First-principles data

clean (110) surface of molybdenum, surface Mo atom (bonded to 10 Mo, and to Ru of the adsorbate; level with the adsorbate-free surface's top heavy atom; one of 2 alike) beside intact adsorbed Ru(EtCp)2, θ = 0.89 nm⁻² | PBEsol ΔSCF on r2SCAN+rVV10 geometries (remark: its lab check passed, but had no case like this; partly dissociated, with a bond stretched by over 18%) | Mo 3d5/2 XPS peak position on a Fermi-referenced binding-energy scale calibrated with one measured line: 227.66 eV | Mo 3d5/2 BE shift from the substrate signal: -0.24 eV